First-principles data

NbVAl (Imma)
functional: HSE06
density of states within about 0.4 eV of the Fermi energy: 0.590 states/eV per atom

MoPd2 (Cmcm)
functional: PBEsol
density of states within about 0.2 eV of the Fermi energy: 0.544 states/eV per atom
free-carrier plasma energy averaged over all directions: 4.271 eV
(ρλ)_avg over directions: 12.00 10⁻¹⁶ Ω m²

thortveitite-type Sc2Ge2O7 (C2/m)
functional: HSE06
computed energy gap: 6.36 eV

RbAgSe (P4/nmm)
functional: AM05
me*: 0.14 m_e